Calculated properties

Ba3LiO21Ta3Ti5 in Cmc2_1; at 0 K, r²SCAN; largest clamped electro-optic coefficient: 2.56 pm/V; largest clamped electro-optic figure of merit n³r/ε with ε along the field: 0.51 pm/V; constant-strain EO figure of merit n³r in the most favorable direction: 29.0 pm/V
AgO6TaW in R3; at 0 K, r²SCAN+rVV10; largest clamped electro-optic coefficient: 62.91 pm/V; maximum clamped electro-optic figure of merit n³r: 876.9 pm/V; maximum clamped electro-optic figure of merit n³r/ε (ε along the field): 14.90 pm/V
ordered Mg0.75Hg0.25Te in P-43m; at 0 K, r²SCAN; largest clamped electro-optic coefficient: 7.42 pm/V; largest clamped electro-optic figure of merit n³r/ε with ε along the field: 11.58 pm/V; constant-strain EO figure of merit n³r in the most favorable direction: 117.4 pm/V
Na4O3Sn in Cc; at 0 K, r²SCAN+rVV10; largest clamped electro-optic coefficient: 4.28 pm/V; maximum clamped electro-optic figure of merit n³r: 26.9 pm/V; maximum clamped electro-optic figure of merit n³r/ε (ε along the field): 3.66 pm/V